Ge₅Te₆ in R3̄m
functional: optB86b-vdW
magnetization M: 0.00 μB per atom

VCoSi in Pnma
functional: r2SCAN
formation energy of the most stable exchange antisite pair: 2.14 eV